DFT-LDA predicts that a trigonal TaWN2(11-20) slab [P3m1] (7.5 Å thick film) has a density of states within about 0.2 eV of the Fermi level of 0.474 states/eV per atom.

r2SCAN meta-GGA predicts that orthorhombic Sc4AlN5 [Immm] has a volume of 10.8 Å³ per atom.

GGA-PBEsol gives a cubic YSn3(111) slab (8.1 Å thick film) a work function of 4.08 eV.

GGA-PBE predicts that monoclinic YScNb2O8 [P2] (remark: doubtful) has a mean electron mass of 2.22 electron masses.

r2SCAN+rVV10 predicts that a 2D form of monoclinic ZrTiP2Cl2 [Pm] (1 monolayer) (remark: doubtful) has an electron affinity of 4.83 eV.

PBE+D3(BJ) gives a 2D form of trigonal TlGaSeTe [P-3m1] (1 monolayer) an energy of formation of -0.11 eV per atom.

r2SCAN+rVV10 predicts that monoclinic ZrSnS2Se2 [P2/m] (remark: doubtful: it includes the strain energy of another functional's geometry) has an energy of formation of -1.06 eV per atom.

HSE06@PBE gives a 2D form of trigonal Ga2TeSe [P3m1] (2L) an electron affinity of 3.66 eV.

PBE+rVV10L predicts that a 2D form of monoclinic MgP2TiS6 [C2] (2L) (remark: not the ground state) has a net moment of 0.18 μB per atom.

GFN1-xTB (tight binding) predicts that TiMoS4 [P-6m2] has a density of states within about 0.4 eV of the Fermi level of 0.305 states/eV per atom.

PBE0 predicts that a neutral Al monovacancy in AlN (36-site supercell) has a calculated widest gap near the Fermi level of 3.097 eV, a calculated gap between filled and empty levels of 1.706 eV, a net spin moment of the cell of 3 μB and a largest spin moment on one atom of 0.475 μB. In experiments on undoped AlN (P63mc), the band gap is 6.1 eV (direct).

SCAN predicts that orthorhombic ZnBi2O6 [Pmn21] has a calculated band gap of 0.19 eV. When ZnBi2O6 (P42/mnm) is measured, the band gap is 1.8 eV (approximate, n-type conductor).

GGA-PBEsol gives the (10-10) surface of SiGe5C6 [P31m] (14.3 Å film) a mean distance to the nearest neighbour of 1.743 Å, a distance between the film's outermost nuclei of 13.12 Å and a shortest distance between two atoms of 1.347 Å.

DFT-LDA gives a 2D form of trigonal WSSe [P-3m1] (1 monolayer) (remark: doubtful) an electron affinity of 4.33 eV.

PBE+D3(BJ) predicts that a 2D form of trigonal BiAlS3 [P3m1] (1 monolayer) has an energy of formation of -0.67 eV per atom.

PBE+D3(BJ) predicts that a 2D form of monoclinic NbSnS4 [P2/m] (1 monolayer) has a cleavage energy of 0.42 J/m².

PET-OMat-S+D3(BJ) (machine-learned potential) predicts that a trigonal InAl2N3(11-20) slab [P3m1] (8.1 Å thick film) has a surface energy of 1.93 J/m².

PET-MAD-S 1.6 (machine-learned potential) gives ZrW2N3 [Cmc21] a shear modulus (Hill average) of 168.1 GPa, a Young's modulus (Hill average) of 424.0 GPa, a highest zone-centre vibration of the computed cell of 558.8 cm⁻¹, a Poisson's ratio (Hill average) of 0.261, a longitudinal speed of sound in a polycrystal of 6.357 km/s and a transverse speed of sound in a polycrystal of 3.616 km/s.

GGA-PBEsol predicts that a neutral vanadium monovacancy (site 1 of 3) in monoclinic Ga3V3N8 [Pm] (28-site supercell) has a net spin moment of the cell of 0.929 μB and a largest spin moment on one atom of 0.231 μB.

RPBE gives a (110) film of InN (about 8 Å thick) a density of states within about 0.2 eV of the Fermi level of 0.233 states/eV per atom.

PBE+D3 predicts that trigonal Ga6P2NAs3 [P31m] has an energy of formation of -0.33 eV per atom.

SevenNet-0 (machine-learned potential) gives a wurtzite InSb(11-20) slab [P63mc] (9.4 Å thick film) a surface energy of 0.29 J/m².

r2SCAN meta-GGA predicts that an As atom occupying a S lattice site (5-fold site) in tetragonal Ba2CuHgS4 [P4/mmm] (substitution level 1/16) has a substitution energy of 2.23 eV.

WC predicts that a neutral Li monovacancy in orthorhombic InLiO [Cmmm] (biaxially strained by -0.8% in the (110) plane (ordered-cell indices), supercell of 24 atoms, chemical potentials of the pure elements) (remark: doubtful: it includes the strain energy of another functional's geometry) has a defect formation energy of 3.01 eV.